Computed values

amorphous InGaZnO4 (cooled at 270 K/ps), H atom (neighbours In at 1.90 Å (which has 5 O), In at 1.93 Å (4 O); nearest O at 2.42 and 2.45 Å) at interstitial H (charge -1; as H on metal; nearest metals In at 1.9 Å, In at 1.9 Å, Zn at 2.9 Å, Ga at 3.1 Å and Zn at 3.7 Å) | LAK on r2SCAN geometries (remark: such values missed their lab check, which had only other elements; a learned potential made the glass; usually not the lowest form at this charge) | ²H quadrupolar coupling constant (C_Q): 0.051 MHz | EFG asymmetry parameter η: 0.35